Simulation summary

ordered Zr0.5Ti0.5Se2 (space group P2/m, No. 10), Ce at the Zr position, substituted fraction x = 1/4 | r²SCAN | density of states within about 0.4 eV of the Fermi energy: 0.220 states/eV per atom
Ga5InSr5 (space group P-6m2, No. 187), neutral He at an interstitial site, supercell size: 33 atoms | PBEsol | max. displacement of host atoms: 0.326 angstrom
Ag2FeLa5 (space group Pbam, No. 55), (0 1 0) surface, t_film = 6.1 Å | PBEsol | surface energy γ: 0.8 J/m²
Al8Mo2Ti (space group Cm, No. 8), Zr at the Ti position, substituted fraction x = 1/5 | HSE06 | density of states within about 0.4 eV of the Fermi energy: 0.282 states/eV per atom